amorphous Ga-Zn oxide (Ga:Zn = 1:2), Zn atom (bonded to 4 O; 2.45 Å from the defect) at an O vacancy holding one H (charge +1; as H on metal; the missing O was bonded to 1 Ga and 3 Zn; nearest metals Ga at 1.8 Å, Zn at 2.3 Å, Zn at 2.4 Å, Zn at 2.5 Å and Zn at 3.6 Å)
functional: r²SCAN
remark: such values missed their lab check; a learned potential made the glass
C_Q (e²qQ/h) of ⁶⁷Zn: 29.3 MHz
η (EFG): 0.44

amorphous In-Ga-Zn-O (In:Ga:Zn = 2:1:3), Zn atom (bonded to 4 O; 3.82 Å from the defect) at an O vacancy (charge 0; the missing O was bonded to 2 In, 1 Ga and 1 Zn; nearest metals In at 1.7 Å, Zn at 1.9 Å, Ga at 2.1 Å, In at 2.7 Å and Zn at 3.7 Å)
functional: HSE06 on r²SCAN geometries
remark: such values missed their lab check; a learned potential made the glass
C_Q (e²qQ/h) of ⁶⁷Zn: -22.9 MHz

a-In-Zn-O (cation ratio In:Zn = 1:2), Zn atom (with a share of the trapped electrons; neighbours O at 1.88 and 1.95 Å; nearest metal Zn at 2.44 Å; 2.88 Å from the defect) at an O vacancy holding one H (charge -1; as H on metal; the missing O was bonded to 4 Zn; nearest metals Zn at 1.8 Å, Zn at 1.8 Å, Zn at 2.0 Å, Zn at 2.1 Å and Zn at 2.9 Å)
functional: r²SCAN
remark: such values missed their lab check; a learned potential made the glass; it may ionize in a larger cell; metals trap two of the electrons, and in HSE06 such forms are almost never as stable as charge +1
C_Q (e²qQ/h) of ⁶⁷Zn: 45.8 MHz
η (EFG): 0.55

amorphous Ga-Zn oxide (Ga:Zn = 2:1), Zn atom (bonded to 4 O at 1.94 to 2.00 Å), defect-free, quenched sample 6
functional: HSE06 on r²SCAN geometries
remark: such values missed their lab check; a learned potential made the glass
C_Q (e²qQ/h) of ⁶⁷Zn: 20.1 MHz

amorphous In-Ga-Zn oxide (In:Ga:Zn = 1:1:4), Zn atom (with a share of the trapped electrons; neighbours O at 1.95, 2.03 and 2.05 Å; nearest metal Ga at 2.41 Å; 2.92 Å from the defect) at an O vacancy holding one H (charge -1; as H on metal; the missing O was bonded to 2 Ga and 2 Zn; nearest metals Zn at 1.3 Å, Ga at 1.9 Å, Ga at 2.4 Å, Zn at 2.5 Å and Zn at 2.9 Å)
functional: HSE06 on r²SCAN geometries
remark: such values missed their lab check; a learned potential made the glass; metals trap two of the electrons, and in HSE06 such forms are almost never as stable as charge +1
C_Q (e²qQ/h) of ⁶⁷Zn: 26.1 MHz
η (EFG): 0.38

amorphous phase of InGaZnO₄ (3 K/ps quench), Zn atom (bonded to 4 O at 1.91 to 2.07 Å), no defects, quench #6
functional: HSE06 on r²SCAN geometries
remark: such values missed their lab check; a learned potential made the glass
C_Q (e²qQ/h) of ⁶⁷Zn: -25.2 MHz

a-In-Zn-O (cation ratio In:Zn = 1:5), Zn atom (bonded to 4 O; 2.64 Å from the defect) at an O vacancy (charge +2; the missing O was bonded to 2 In and 2 Zn; nearest metals In at 2.4 Å, In at 2.5 Å, Zn at 2.6 Å, Zn at 2.6 Å and Zn at 3.4 Å)
functional: HSE06 on r²SCAN geometries
remark: such values missed their lab check; a learned potential made the glass; the sign means little, as η is near 1
C_Q (e²qQ/h) of ⁶⁷Zn: 26.2 MHz

a-Ga-Zn-O (cation ratio Ga:Zn = 1:5), Zn atom (bonded to 4 O; 2.68 Å from the defect) at interstitial H (charge -1; as a hydroxyl; nearest metals Zn at 2.4 Å, Ga at 2.4 Å, Zn at 2.5 Å, Zn at 2.7 Å and Zn at 2.7 Å)
functional: r²SCAN
remark: such values missed their lab check; a learned potential made the glass; metals trap two of the electrons, and in HSE06 such forms are almost never as stable as charge +1; includes a lasting rearrangement of the glass
C_Q (e²qQ/h) of ⁶⁷Zn: 43.6 MHz
η (EFG): 0.08

amorphous In-Ga-Zn-O (In:Ga:Zn = 1:3:6), Zn atom (bonded to 4 O at 1.92 to 2.07 Å), no defects, quench #7
functional: r²SCAN
remark: such values missed their lab check; a learned potential made the glass
C_Q (e²qQ/h) of ⁶⁷Zn: 24.9 MHz
η (EFG): 0.38

a-Ga-Zn-O (cation ratio Ga:Zn = 1:1), Zn atom (bonded to 4 O at 1.87 to 2.08 Å), no defects, quench #3
functional: r²SCAN
remark: such values missed their lab check; a learned potential made the glass
C_Q (e²qQ/h) of ⁶⁷Zn: -22.5 MHz
η (EFG): 0.50

amorphous In-Zn oxide (In:Zn = 1:3), Zn atom (bonded to 4 O; 3.75 Å from the defect) at interstitial H (charge -1; as H on metal; nearest metals Zn at 1.6 Å, Zn at 1.7 Å, Zn at 2.8 Å, Zn at 3.1 Å and Zn at 3.2 Å)
functional: LAK on r²SCAN geometries
remark: such values missed their lab check; a learned potential made the glass; usually not the lowest form at this charge; includes a lasting rearrangement of the glass
C_Q (e²qQ/h) of ⁶⁷Zn: 21.0 MHz

a-In-Zn-O (cation ratio In:Zn = 2:1), Zn atom (bonded to 5 O; to 4 O without the defect; 3.90 Å from the defect) at an O vacancy (charge +2; the missing O was bonded to 4 In; nearest metals In at 2.4 Å, In at 2.4 Å, In at 2.7 Å, In at 2.9 Å and Zn at 3.6 Å)
functional: HSE06 on r²SCAN geometries
remark: such values missed their lab check; a learned potential made the glass
C_Q (e²qQ/h) of ⁶⁷Zn: -27.2 MHz